Calculated properties

Q: What does MACE-MPA-0+D3(BJ) (machine-learned potential) give for Hf₂N₄Si (I4̄2d, No. 122) (biaxial ε_∥ = +1.2%, (001) plane)?
A: The volume is 12.3 Å³ per atom.

Q: What does HSE06@PBE give for ordered Ge₀.₂₅Si₀.₇₅C (P3m1, No. 156) (uniaxial ε_[0001] = +1.5%, ε_⊥ = 0)?
A: The calculated band gap is 2.84 eV.